Simulation summary

- Mn₂Rh₃Sb (P3̄m1, No. 164), Fe atom occupying a Mn lattice site (Fe_Mn), 1 out of 12: r2SCAN meta-GGA (remark: doubtful: it includes the strain energy of another functional's geometry) energy of substitution 0.99 eV
- Gd₄InRh (F4̄3m, No. 216), Ga atom occupying an In lattice site (Ga_In), 1 out of 4: DFT (PBEsol) energy of substitution 0.05 eV
- HfNZr₂ (R3̄m, No. 166), O atom occupying a N lattice site (O_N), 1 out of 7: HSE06 hybrid DFT (remark: doubtful: it includes the strain energy of another functional's geometry) energy of substitution -1.56 eV
- Al₄As₇Ga₄Sb (Cm, No. 8), Si atom occupying an Al lattice site (Si_Al) (site 4 of 4), 1 out of 8: r2SCAN+rVV10 (remark: doubtful) energy of substitution 2.01 eV
- Ge₉Sn (Cm, No. 8), B atom occupying a Ge lattice site (B_Ge) (site 4 of 5), 1 out of 27: MACE-MPA-0 (machine-learned potential) energy of substitution 1.24 eV
- HfPt₄S₂Se₈, Br atom occupying a Se lattice site (Br_Se) (site 6 of 8) in a sheet, 1 out of 16: r2SCAN meta-GGA (remark: doubtful: the cells may differ in a second way, such as a distortion that only some of them made, so their differences needn't come from the stated change) energy of substitution 0.59 eV
- Co₇Rh (Fm3̄m, No. 225), Pt atom occupying a Rh lattice site (Pt_Rh), 1 out of 4: PET-OMat-S (machine-learned potential) energy of substitution -0.36 eV
- alpha2-trititanium aluminide, Nb atom occupying an Al lattice site (Nb_Al), 1 out of 6: MS1 (remark: doubtful: it includes the strain energy of another functional's geometry) energy of substitution 1.85 eV
- HfIr₄TiZn₂ (P4/mmm, No. 123), vanadium atom occupying a Ti lattice site, 1 out of 4: r2SCAN meta-GGA energy of substitution 1.59 eV
- Al₆CoCu₂Ni₃ (Amm2, No. 38), Si atom occupying an Al lattice site (Si_Al) (next to 6 Al, 2 Cu and 6 Ni), 1 out of 12: SevenNet-l3i5 (machine-learned potential) (remark: doubtful: it relaxed to a cell whose proportions differ from the given one's by over 8%) energy of substitution 0.65 eV
- Pd2AgCu5 (I4/mmm), Ga substituting for Cu (next to 2 Ag, 6 Cu and 4 Pd), 1 in 20: HSE06 hybrid DFT (remark: doubtful: it includes the strain energy of another functional's geometry) energy of substitution -1.31 eV
- pentatantalum trisilicide (Fmmm, No. 69), Cu atom occupying a Si lattice site (Cu_Si) (10-fold site), 1 out of 12: HSE06 hybrid DFT (remark: doubtful: it includes the strain energy of another functional's geometry) energy of substitution 1.62 eV
- monoclinic Cu₂S₃Si, Ga atom occupying a Si lattice site (Ga_Si), 1 out of 6: r2SCAN meta-GGA energy of substitution -0.25 eV
- Ni₂Si₂U (Fmmm, No. 69), Ge atom occupying a Si lattice site (Ge_Si), 1 out of 12: MACE-MPA-0 (machine-learned potential) energy of substitution 0.58 eV
- CCoLa₂Mg (P4/mmm, No. 123), Fe atom occupying a Co lattice site (Fe_Co), 1 out of 6: r2SCAN-L (remark: doubtful: it includes the strain energy of another functional's geometry) energy of substitution 0.26 eV
- MgMoN2 (P63/mmc), Sr substituting for Mg, 1 in 8: r2SCAN meta-GGA (remark: doubtful) energy of substitution 2.67 eV
- AlPd₂ScSr (I4̄m2, No. 119), Pb atom occupying an Al lattice site (Pb_Al), 1 out of 5: r2SCAN+SOC (remark: doubtful: it includes the strain energy of another functional's geometry) energy of substitution 0.35 eV
- GePdS₃ (C2/m, No. 12), Si atom occupying a Ge lattice site (Si_Ge), 1 out of 6: r2SCAN+rVV10 energy of substitution -0.99 eV
- Au5Sn (R32), Ir substituting for Au (next to 10 Au and 2 Sn), 1 in 20: r2SCAN+rVV10 (remark: doubtful: it includes the strain energy of another functional's geometry) energy of substitution 1.02 eV
- Cu₄Hf₃Si₂ (P6̄2m, No. 189), Ag atom occupying a Cu lattice site (Ag_Cu) (12-fold site), 1 out of 12: HSE06 hybrid DFT energy of substitution 0.61 eV
- InPS₂Se₂ (P1, No. 1), Sn atom occupying an In lattice site (Sn_In), 1 out of 6: PET-OMAD-S (machine-learned potential) energy of substitution 0.74 eV
- Pb₆S₅Te (P2/m, No. 10), Bi atom occupying a Te lattice site (Bi_Te), 1 out of 4: HSE06 hybrid DFT (remark: doubtful: it includes the strain energy of another functional's geometry) energy of substitution 1.88 eV
- SnSi4 (C2/c), P substituting for Si (site 2 of 4), 1 in 24: optPBE-vdW (remark: doubtful) energy of substitution 0.14 eV
- scheelite-type calcium molybdate (I4₁/a, No. 88), W atom occupying a Ca lattice site (W_Ca), 1 out of 4: DFT (PBEsol) (remark: doubtful: it includes the strain energy of another functional's geometry) energy of substitution 6.74 eV